Computed values

Q: What does GGA-PBEsol give for ordered Ta0.5Nb0.5CrMo4 (C2/m)?
A: The ρ is 10.55 g/cc, the nearest-neighbor distance averaged over all atoms is 2.689 Å, the lattice parameter a is 8.793 Å, the unit-cell parameter b is 8.786 Å, the lattice constant c is 5.154 Å and the cell angle beta (conventional cell) is 115.2 degrees.

Q: What does HSE06 hybrid DFT give for ZnCu2Zr2 (P4/mbm)?
A: The electronic DOS in a window of about ±0.4 eV centered on the Fermi energy is 0.668 states/eV per atom.

Task: estimate the optB88-vdW result for ZrTiZn4 (F-43m).
Answer: electronic DOS in a window of about ±0.4 eV centered on the Fermi energy 0.695 states/eV per atom, spin polarization near EF -18.04 % and max. atomic spin moment ms 1.092 Bohr magnetons

Task: estimate the r2SCAN meta-GGA result for a neutral Co-on-Fe antisite defect in CoFe3Ta2 (R-3m) (24-site supercell).
Answer: electronic DOS in a window of about ±0.4 eV centered on the Fermi energy 1.101 states/eV per atom, spin polarization near EF 7.27 %, total spin magnetic moment of the cell 33.63 Bohr magnetons and max. atomic spin moment ms 2.524 Bohr magnetons